Simulation summary

In3CuSn2 (Immm), on the lattice of Ag3CuSn2
functional: r2SCAN
mean distance to the nearest neighbour: 2.760 Å
mean distance from the In site to its first shell of neighbours: 2.901 Å

KLaNb2O6 (P4/mmm), +1.8% shear strain between [001] and [100]
functional: r2SCAN
mean distance to the nearest neighbour: 2.168 Å
shortest distance from Nb to its first shell of neighbours: 1.986 Å
longest distance from Nb to its first shell of neighbours: 2.032 Å

AlBP2 (Pm), +1% uniaxial strain along [001], other dimensions held
functional: PBE
mean distance to the nearest neighbour: 2.093 Å
shortest distance from B to its first shell of neighbours: 1.975 Å
longest distance from B to its first shell of neighbours: 2.221 Å

Bi2GaInS6 (P-6m2), +3% uniaxial strain along [0001], other dimensions held
functional: PBEsol
mean distance to the nearest neighbour: 2.575 Å
shortest distance from In to its first shell of neighbours: 2.454 Å
longest distance from In to its first shell of neighbours: 2.680 Å

Si3C5, sheet, +1.6% biaxial strain in its plane
functional: PBE
mean distance to the nearest neighbour: 1.605 Å
height between the outermost atoms: 3.160 Å
shortest distance from C to its first shell of neighbours: 1.375 Å
longest distance from C to its first shell of neighbours: 1.759 Å

Ga4SeS3 (P3m1), -2.4% biaxial strain in the (0001) plane, other dimensions held
functional: PBE+D3(BJ)
mean distance to the nearest neighbour: 2.349 Å
shortest distance from Ga to its first shell of neighbours: 2.326 Å
longest distance from Ga to its first shell of neighbours: 2.440 Å

SiPS3, two-dimensional (2D) nanosheet
functional: PBE
mean distance to the nearest neighbour: 2.133 Å
height between the outermost atoms: 3.514 Å
lattice constant a: 6.281 Å
mean distance from the Si site to its 6 nearest neighbours: 2.804 Å

TaWS2Se2 (P3m1), +1.5% biaxial strain in the (0001) plane, other dimensions held
functional: PBE+D3(BJ)
mean distance to the nearest neighbour: 2.502 Å
shortest distance from S to its first shell of neighbours: 2.438 Å
longest distance from S to its first shell of neighbours: 2.459 Å

Sr2HfTiO6 (P4mm)
functional: PBE
remark: doubtful
mean distance to the nearest neighbour: 2.128 Å

CoNiSi2 (Pmn2_1), -1.5% biaxial strain in the (100) plane, other dimensions held
functional: PBE
mean distance to the nearest neighbour: 2.258 Å
shortest distance from Co to its first shell of neighbours: 2.271 Å
longest distance from Co to its first shell of neighbours: 2.708 Å

NbAlN2 (P-3m1), +2.4% biaxial strain in the (0001) plane, other dimensions held
functional: PBE
mean distance to the nearest neighbour: 2.132 Å
shortest distance from N to its first shell of neighbours: 2.082 Å
longest distance from N to its first shell of neighbours: 2.283 Å

TaSTe (R3m), on the lattice of MoSTe
functional: PBE+D3(BJ)
mean distance to the nearest neighbour: 2.549 Å
mean distance from the Ta site to its 6 nearest neighbours: 2.608 Å

InScS3, sheet
functional: PBE+D3(BJ)
mean distance to the nearest neighbour: 2.510 Å
height between the outermost atoms: 6.329 Å
lattice constant a: 3.515 Å
lattice constant b: 13.80 Å
mean distance from the In site to its 3 nearest neighbours: 2.611 Å

Al4PAs2Sb (Pmm2), +1% uniaxial strain along [001], other dimensions held
functional: PBEsol
mean distance to the nearest neighbour: 2.474 Å
shortest distance from Al to its first shell of neighbours: 2.420 Å
longest distance from Al to its first shell of neighbours: 2.620 Å

Pb2TeSeO6 (Pm), on the lattice of Ba2TeSeO6
functional: PBEsol
mean distance to the nearest neighbour: 1.932 Å
mean distance from the Pb site to its first shell of neighbours: 2.821 Å

In2SeS, two-dimensional (2D) nanosheet, +3% biaxial strain in its plane
functional: PBEsol
mean distance to the nearest neighbour: 2.587 Å
height between the outermost atoms: 5.301 Å
shortest distance from Se to its first shell of neighbours: 2.655 Å
longest distance from Se to its first shell of neighbours: 2.675 Å

Co2PtNiSi4 (Pm), -3% biaxial strain in the (001) plane, other dimensions held
functional: PBEsol
mean distance to the nearest neighbour: 2.239 Å
shortest distance from Co to its first shell of neighbours: 2.181 Å
longest distance from Co to its first shell of neighbours: 2.775 Å

Al2AsSb (R3m), +1.5% biaxial strain in the (0001) plane, other dimensions held
functional: LDA
mean distance to the nearest neighbour: 2.523 Å
shortest distance from Al to its first shell of neighbours: 2.463 Å
longest distance from Al to its first shell of neighbours: 2.661 Å

Ga2Al5P2As5 (R3m), -4.5% uniaxial strain along [1-100], other dimensions held
functional: PBE
mean distance to the nearest neighbour: 2.395 Å
shortest distance from Al to its first shell of neighbours: 2.367 Å
longest distance from Al to its first shell of neighbours: 2.458 Å

Al4P2BiSb (Pmm2), +2.4% uniaxial strain along [010], other dimensions held
functional: PBEsol
mean distance to the nearest neighbour: 2.502 Å
shortest distance from Bi to its first shell of neighbours: 2.681 Å
longest distance from Bi to its first shell of neighbours: 2.700 Å

CuAu-ordered Ga2AsSb (P-4m2)
functional: PBEsol
mean distance to the nearest neighbour: 2.531 Å
lattice constant a: 4.181 Å
lattice constant c: 5.895 Å
mean distance from the Ga site to its 4 nearest neighbours: 2.559 Å

Ti4AlC2As (P-6m2), +3% uniaxial strain along [1-100], other dimensions held
functional: r2SCAN
mean distance to the nearest neighbour: 2.300 Å
shortest distance from Ti to its first shell of neighbours: 2.139 Å
longest distance from Ti to its first shell of neighbours: 2.189 Å

Cs2Ba2Cl5Br (Cmmm), on the lattice of Cs2Pb2Cl5Br
functional: PBEsol
mean distance to the nearest neighbour: 2.951 Å
mean distance from the Ba site to its 6 nearest neighbours: 2.854 Å

InGaSSe, sheet, +1.5% biaxial strain in its plane
functional: LDA
mean distance to the nearest neighbour: 2.486 Å
height between the outermost atoms: 4.915 Å
shortest distance from In to its first shell of neighbours: 2.571 Å
longest distance from In to its first shell of neighbours: 2.576 Å

Ta2Se8I (I422), +1.6% biaxial strain in the (001) plane, other dimensions held
functional: PBE
mean distance to the nearest neighbour: 2.547 Å
shortest distance from I to its first shell of neighbours: 3.389 Å
longest distance from I to its first shell of neighbours: 3.389 Å

AlB2-type NbB2 (P6/mmm), +2.4% biaxial strain in the (0001) plane, other dimensions held
functional: PBEsol
mean distance to the nearest neighbour: 2.040 Å
shortest distance from B to its first shell of neighbours: 1.830 Å
longest distance from B to its first shell of neighbours: 1.830 Å

PdNi (P-3m1), -3% biaxial strain in the (0001) plane, other dimensions held
functional: PBEsol
mean distance to the nearest neighbour: 2.472 Å
shortest distance from Ni to its first shell of neighbours: 2.377 Å
longest distance from Ni to its first shell of neighbours: 2.571 Å

TiAgGe (I4/mmm), on the lattice of HfAgGe
functional: PBEsol
mean distance to the nearest neighbour: 2.637 Å
mean distance from the Ti site to its 5 nearest neighbours: 2.716 Å

Pb2SrCaTi4O12 (I4/mmm), on the lattice of Ba2SrCaTi4O12
functional: LDA
mean distance to the nearest neighbour: 2.090 Å
mean distance from the Pb site to its 12 nearest neighbours: 2.776 Å

HfTiTa2Si8 (Pm), -3.6% biaxial strain in the (001) plane, other dimensions held
functional: r2SCAN
mean distance to the nearest neighbour: 2.439 Å
shortest distance from Ti to its first shell of neighbours: 2.481 Å
longest distance from Ti to its first shell of neighbours: 2.796 Å

Ca2AgPb (Amm2), on the lattice of Ca2AgSn
functional: PBEsol
mean distance to the nearest neighbour: 3.100 Å
mean distance from the Pb site to its 9 nearest neighbours: 3.169 Å

In2GaP3 (I-4m2), -3% biaxial strain in the (001) plane, other dimensions held
functional: PBEsol
mean distance to the nearest neighbour: 2.409 Å
shortest distance from In to its first shell of neighbours: 2.477 Å
longest distance from In to its first shell of neighbours: 2.485 Å